Q: What does r2SCAN give for Mg2YSnN (space group P4/mmm, No. 123)?
A: The lattice parameter a is 4.413 Å and the c lattice constant is 4.746 Å.

Q: What does BEEF-vdW give for the (111) surface of Rh3Ga (space group Pm-3m) (13.1 Å film)?
A: The vacuum work function is 5.13 eV.

Q: What does SevenNet-l3i5 (machine-learned potential) give for Mg4Zr4Pd3Pt5 (space group Cm, No. 8)?
A: The enthalpy of formation is -0.89 eV per atom.

Task: estimate the r²SCAN+rVV10 result for an Au atom occupying an Ir lattice site (AuIr) (10-fold site) in ZrIrSn (space group P-62c, No. 190) (1 out of 12).
Answer: substitution energy E_sub 0.50 eV

Task: estimate the r²SCAN+D3(BJ) result for a neutral Al vacancy (Vac(Al)) in VAl2Cl8 (space group C2/c, No. 15) (44-site supercell).
Answer: avg. 1NN radial relaxation around the defect (+ outward, − inward) 0.111 Å and largest displacement magnitude among host-lattice atoms 1.515 Å

Task: estimate the PET-OMat-S (machine-learned potential) result for the (010) surface of Ni3Sb2As2 (space group P21/c) (15.9 Å film).
Answer: specific surface energy 0.72 J m-2

Q: What does r²SCAN+D3(BJ) give for a Bi atom occupying a S lattice site (BiS) (site 3 of 4) in Pt4S4Se3Te (space group Pm, No. 6) (1 out of 8)?
A: The substitution energy E_sub is 0.62 eV.

Task: estimate the DD-r²SCANH result for BaTe (space group Pm-3m, No. 221).
Answer: calculated largest spacing between adjacent energy levels near the Fermi level 1.852 eV and calculated E_gap (HOMO-LUMO) 1.852 eV

Q: What does PBEsol give for LaTi2Ir2 (space group I4/mmm, No. 139)?
A: The DOS within ~0.4 eV of E_F is 0.880 states/eV per atom.

Q: What does HSE06 give for an Au atom occupying a Pt lattice site (AuPt) in PtCu6 (space group R-3m, No. 166) (1 out of 4)?
A: The DOS within ~0.4 eV of E_F is 0.227 states/eV per atom.

Q: What does r2SCAN give for Mg3Zn2SSe4 (space group C2, No. 5)?
A: The aggregate shear-wave velocity V_S is 2.415 km/s and the θ_D^el is 279.3 K.

Q: What does r²SCAN+D4 give for Bi2Sb2S3Te3 (space group P2/m) (remark: doubtful: the gap is so narrow that the bands may be inverted)?
A: The electron band mass is 0.15 m0.

Q: What does SOGGA give for In5N2As2Sb (space group Cm, No. 8) (remark: doubtful: it includes the strain energy of another functional's geometry)?
A: The enthalpy of formation is 0.09 eV per atom.

Task: estimate the HSE06 result for neutral As on the Ga site (AsGa) (site 1 of 3) in InGa3Al2As6 (space group Pm, No. 6) (relative to the pure elements, supercell of 48 atoms).
Answer: formation enthalpy 2.30 eV

Q: What does PBEsol give for a neutral C vacancy (VC) (4-fold site) in GeSi4C4Sn (space group Cm, No. 8) (30-site supercell) (remark: doubtful: the cell isn't fully relaxed)?
A: The DOS within ~0.4 eV of E_F is 0.165 states/eV per atom.

Q: What does HSEsol give for a La2PtPd2(100) slab (space group Immm, No. 71) (thickness t = 12.4 Å) (remark: doubtful)?
A: The DOS within ~0.2 eV of E_F is 0.438 states/eV per atom.